DFT results

Task: estimate the r2SCAN+rVV10 result for monolayer MoTe2 (remark: a thin slab's edges, which may be those of its other face).
Answer: valence band maximum relative to the vacuum level -5.07 eV and conduction band minimum relative to the vacuum level -3.90 eV

Q: What does DFT-HSE06 give for free-standing monolayer GeS (puckered) (remark: such values missed their lab check)?
A: The VBM relative to the vacuum level is -5.59 eV.

Task: estimate the r2SCAN+rVV10 result for monolayer MoSe2 (remark: a thin slab's edges, which may be those of its other face).
Answer: valence band maximum relative to the vacuum level -5.58 eV and conduction band minimum relative to the vacuum level -4.01 eV

Q: What does HSE06//r2SCAN+rVV10 give for bare Si(100), with buckled dimers (p(2×2)) (remark: a thin slab's edges, which may be those of its other face)?
A: The valence band maximum relative to vacuum is -5.48 eV and the energy of the bottom of the conduction band, with the vacuum level as zero is -4.79 eV.

Task: estimate the DFT-HSE06 result for free-standing monolayer arsenene (buckled honeycomb) (remark: such values missed their lab check).
Answer: VBM relative to the vacuum level -5.86 eV

Q: What does r2SCAN+rVV10 give for a free monolayer of MoS2, with one top S in 16 missing (remark: a thin slab's edges, which may be those of its other face)?
A: The valence band maximum relative to vacuum is -6.02 eV and the energy of the bottom of the conduction band, with the vacuum level as zero is -4.85 eV.

Q: What does r2SCAN+rVV10 give for bare monoclinic HfO2(-111) (remark: a thin slab's edges, which may be those of its other face)?
A: The valence band maximum relative to vacuum is -6.84 eV and the energy of the bottom of the conduction band, with the vacuum level as zero is -2.36 eV.

Task: estimate the HSE06//r2SCAN+rVV10 result for Si0.5Ge0.5(100)-(2×1), with one Cl on each dimer atom (remark: one random arrangement of the alloy; a thin slab's edges, which may be those of its other face).
Answer: valence band maximum relative to vacuum -6.55 eV and energy of the bottom of the conduction band, with the vacuum level as zero -4.89 eV

Q: What does HSE06//r2SCAN+rVV10 give for hydroxylated α-Al2O3(1-102), with 4.1 terminal OH and 4.1 bridging OH per nm² (remark: a thin slab's edges, which may be those of its other face)?
A: The valence band maximum relative to vacuum is -7.36 eV.

Task: estimate the HSE06//r2SCAN+rVV10 result for amorphous Si3N4 with 4.3 NH2 and 4.3 NH per nm² (remark: one small patch, and a learned potential made the glass; the surface is metastable, as it has a lower form; a thin slab's edges, which may be those of its other face).
Answer: valence band maximum relative to vacuum -5.13 eV

Task: estimate the HSE06//r2SCAN+rVV10 result for fluorinated wurtzite ZnO(10-10), with 11.9 F per nm² (remark: the surface is metastable, as it has a lower form; a thin slab's edges, which may be those of its other face).
Answer: valence band maximum relative to vacuum -8.88 eV and energy of the bottom of the conduction band, with the vacuum level as zero -5.81 eV

Q: What does rev-vdW-DF2 give for free-standing monolayer WS2 (2H) under 2% biaxial tension (remark: such values missed their lab check)?
A: The VBM relative to the vacuum level is -5.87 eV.

Q: What does r2SCAN+rVV10 give for diamond(111), with one H on each top C atom (remark: a thin slab's edges, which may be those of its other face)?
A: The valence band maximum relative to vacuum is -3.81 eV.

Task: estimate the HSE06//r2SCAN+rVV10 result for hydroxylated β-Ga2O3(010), with 5.8 terminal OH and 5.8 bridging OH per nm² (remark: a thin slab's edges, which may be those of its other face).
Answer: valence band maximum relative to vacuum -7.78 eV and energy of the bottom of the conduction band, with the vacuum level as zero -3.09 eV

Task: estimate the r2SCAN+rVV10 result for AlN(10-10), with one F on each top Al and one H on each top N (remark: a thin slab's edges, which may be those of its other face).
Answer: valence band maximum relative to vacuum -8.53 eV and energy of the bottom of the conduction band, with the vacuum level as zero -3.27 eV

Task: estimate the DFT-HSE06 result for free-standing monolayer WSe2 (2H) under 2% biaxial compression (remark: such values missed their lab check).
Answer: VBM relative to the vacuum level -5.40 eV